In substituting for Hf near the a-HfO2/a-In3GaZn2O8 interface (a-HfO2 side, 1.2 Å from interface 2, site with 6 O nearest neighbors) was studied in r2SCAN meta-GGA (remark: one site in one model; a metastable level in HSE06; the same calculation in HSE06 missed its lab check), where its transition level above valence band of amorphous In3GaZn2O8 (0/-1) equals 0.22 eV.
interstitial O near the interface of amorphous Al2O3 on amorphous In3GaZn2O8 (2.3 Å into the amorphous Al2O3 from interface 1, bonded to 2 O at charge +2, bonded to 1 Al + 1 In + 1 Zn at charge -2) was studied in HISS (remark: one site in one model; a metastable level in HSE06; the defect moves or rebonds away from this site; its depth differs with its charge; the same calculation in HSE06 missed its lab check), where its transition level above valence band of amorphous In3GaZn2O8 (0/-1) equals 2.27 eV.